Ti2Ge (P4/nmm) by r2SCAN-L => E_f -0.57 eV atom⁻¹
Sn2TiS5Se (Cm) by r²SCAN (remark: doubtful: it includes the strain energy of another functional's geometry) => E_f -0.77 eV atom⁻¹
Cu2CdSnS2Se2 (C2) by PET-OMat-S (machine-learned potential) => E_f -0.39 eV atom⁻¹
TlPbGaBr6 (P3) by GGA-PBEsol => E_f -0.93 eV atom⁻¹
Cs2SCl6 (Fm-3m) by mBEEF => E_f -1.17 eV atom⁻¹
SrLiAuGeS2Se2 (P1) by SevenNet-l3i5 (machine-learned potential) => E_f -0.91 eV atom⁻¹
zinc metagermanate (C2/c) by r2SCAN+D3(BJ) (remark: doubtful: it includes the strain energy of another functional's geometry) => E_f -1.76 eV atom⁻¹
Sc3CuGa5 (P-62m) by HSE => E_f -0.63 eV atom⁻¹
Na2ScMnSe4 (P2/m) by HSE => E_f -1.35 eV atom⁻¹
Ca2Ga2O5 (Ima2) by GGA-PBEsol => E_f -2.47 eV atom⁻¹
AlCoMoNi (Pmmm) by DFT-LDA (remark: doubtful: it includes the strain energy of another functional's geometry) => E_f -0.12 eV atom⁻¹
InLa2 (Cmcm) by HSE => E_f -0.43 eV atom⁻¹
CuNbGe (I4/mmm) by HSE => E_f -0.37 eV atom⁻¹
Pd3Cu2In (P-6m2) by HSE (remark: doubtful: it includes the strain energy of another functional's geometry) => E_f 0.04 eV atom⁻¹
La2PTe (R-3m) by DFT-LDA => E_f -1.68 eV atom⁻¹
Y2Fe2BC (Imma) by PET-OMat-S (machine-learned potential) => E_f -0.32 eV atom⁻¹